First-principles data

BaPbSi2O6(130) in Cmcm, no. 63, terminated by 2 O (out of Si2O2) over O, 2 Si (out of Si2O2) and Pb, from the bulk band edges by DFT-HSE06 -> E_vac − E_CBM 1.79 eV
InGaO3 in R-3, (10-11) surface, ending in O over Ga, from the bulk band edges by DFT-r2SCAN -> E_vac − E_CBM 5.76 eV